DFT results

Compound	System	Method	Remark	log10 of the elementary-step rate per free surface site in s⁻¹ from the gas at p = 1 Torr and T = 25 °C	log10 of the elementary-step rate per free surface site in s⁻¹ from the gas at p = 1 Torr and T = 250 °C	log10 of the elementary-step rate per free surface site in s⁻¹ from the gas at p = 1 Torr and T = 600 °C	log10(k/s⁻¹) for barrier crossing from the adsorbed state at 25 °C	log10(k/s⁻¹) for barrier crossing from the adsorbed state at 250 °C	log10(k/s⁻¹) for barrier crossing from the adsorbed state at 600 °C
α-cristobalite SiO2(101) surface with 4.9 single silanols/nm²	etch step (*CH2)Si(CH3)3 + HCl(g) → *CH3 + SiCl(CH3)3(g) (HCl breaking the last Si-C back bond), supercell cross-section 1.63 nm²	transition-state theory on r2SCAN+rVV10	this method missed its lab check on barriers	-9.9	-4.7	-2.0	-4.3	2.8	6.6